PBEsol on HSE06 geometries run on bixbyite In2O3 in Ia-3, Ru on In's site, charge +1, spin 1, on the In site with 6 O at a mean 2.18 Å, about Ci symmetry, nucleus: In with 6 O at 2.11 to 2.22 Å, 3.83 Å from the atom with the most spin, mean of 2 alike (remark: the isotropic part lacks core polarization) finished: ¹¹⁵In isotropic hyperfine constant = 25.1 MHz, anisotropic ¹¹⁵In hyperfine interaction constant b (A∥ = a + 2b) = 1.51 MHz
hybrid DFT (HSE06) run on InP, gallium dopant on a phosphorus site, charge 0, spin 1, about C3v symmetry, nucleus: In with 4 P at 2.56 Å, 6.46 Å from the atom with the most spin, mean of 6 alike (remark: the ground state is unsure; the isotropic part lacks core polarization) finished: ¹¹⁵In isotropic hyperfine constant = 19.4 MHz, anisotropic ¹¹⁵In hyperfine interaction constant b (A∥ = a + 2b) = 3.75 MHz